Calculated properties

Compound & Space group & System & Functional & Remark & γ_surf [J m⁻²] \\
\hline
Ca6AgGa5 & Cmmm & (100) facet, 7.7 Å film & HSE06 hybrid DFT & doubtful: it includes the strain energy of another functional's geometry & 0.75 \\
LaSc2Ga4 & Immm & (100) facet, 8.1 Å film & vdW-DF-C09 & doubtful: it includes the strain energy of another functional's geometry & 1.54 \\
KMnCl3 & P4/mbm & (100) facet, 6.9 Å film & PET-OMat-S (machine-learned potential) & not the ground state & 0.08 \\
Ca2MgS3 & P-3m1 & (10-10) facet, 10.1 Å film & DFT-LDA & doubtful: it includes the strain energy of another functional's geometry & 1.32 \\
Li2BaSiTe4 & I-42m & (100) surface, 15.0 Å film & HSEsol & doubtful: it includes the strain energy of another functional's geometry & 0.34 \\
Zr2Te & C2/m & (100) facet, 15.2 Å film & r2SCAN meta-GGA & - & 0.85 \\
ScNbSi & I4/mmm & (100) facet, 5.7 Å film & HSE06 hybrid DFT & doubtful: it includes the strain energy of another functional's geometry & 2.07 \\
Co6PdNi & P3m1 & (11-20) facet, 3.8 Å film & HSEsol & doubtful: it includes the strain energy of another functional's geometry & 1.82 \\
Ba2Pt6SiAs & R-3m & (11-20) facet, 13.4 Å film & HISS & doubtful: it includes the strain energy of another functional's geometry & 0.89 \\
Hf2CuGe2 & C2/m & (100) facet, 8.9 Å film & PET-MAD-S 1.6 (machine-learned potential) & - & 1.95 \\
Sr2AlO4 & I4/mmm & (001) facet, 6.2 Å film & r2SCAN meta-GGA & - & 0.67 \\
CaHgBr2 & R-3m & (11-20) surface, 8.3 Å film & HISS & doubtful: it includes the strain energy of another functional's geometry & 0.17 \\
Y8Zn2In & C2/m & (110) surface, 14.4 Å film & r2SCAN meta-GGA & - & 1.09 \\
NbWMo3 & I4mm & (100) surface, 11.1 Å film & DFT (PBEsol) & - & 3.71 \\
wurtz-stannite Ag2ZnSiS4 & - & (010) facet, 13.8 Å film & PET-OMat-S (machine-learned potential) & - & 0.16 \\
Cs2TlMnCl6 & Fm-3m & (110) facet, 11.2 Å film & HSE06 hybrid DFT & doubtful: it includes the strain energy of another functional's geometry & 0.14 \\
NbCoP & Pnma & (100) facet, 6.1 Å film & r2SCAN+rVV10 & - & 3.05 \\
YSc2Pd3 & P4/mmm & (110) facet, 7.1 Å film & PET-OMAD-S (machine-learned potential) & - & 1.13 \\
Ba4SbTe2Cl & I4/mmm & (100) facet, 10.3 Å film & MACE-MPA-0 (machine-learned potential) & - & 0.25 \\
Sr2Ni3 & Cmce & (110) facet, 6.7 Å film & HSE06 hybrid DFT & doubtful: it includes the strain energy of another functional's geometry & 0.89 \\
RuNiCuAl2 & I4mm & (100) facet, 7.4 Å film & SevenNet-0 (machine-learned potential) & - & 2.06 \\
V3Ru2 & P4/mmm & (110) surface, 4.2 Å film & DFT (PBEsol) & - & 2.80 \\
LaVO4 & P4/nbm & (100) facet, 8.6 Å film & MS-B86bl & doubtful: it includes the strain energy of another functional's geometry & 0.25 \\
NaTlO2 & I41/amd & (101) surface, 12.8 Å film & r2SCAN meta-GGA & - & 0.60 \\
MgHN & Ama2 & (110) facet, 5.3 Å film & HSE06 hybrid DFT & - & 1.00 \\
Hf2PdNi3Al2 & P3m1 & (11-20) surface, 6.1 Å film & r2SCAN meta-GGA & - & 2.18 \\
Pd2CuAl3 & P4/mmm & (101) surface, 8.6 Å film & HSE06 hybrid DFT & doubtful: it includes the strain energy of another functional's geometry & 1.75 \\
TiPt2Ga & P63/mmc & (10-10) facet, 10.9 Å film & WC & doubtful: it includes the strain energy of another functional's geometry & 2.38 \\
LaCoO3 & Pnma & (001) facet, 10.8 Å film & PET-OMat-S (machine-learned potential) & - & 0.93 \\
LaPdZn2Si & Imm2 & (100) surface, 8.5 Å film & rev-vdW-DF2 & doubtful: it includes the strain energy of another functional's geometry & 1.26 \\
NaInSe2 & R-3m & (11-20) surface, 7.9 Å film & DFT (PBEsol) & - & 0.33 \\
BaAsF & Cmcm & (001) facet, 4.3 Å film & DFT (PBEsol) & - & 0.55 \\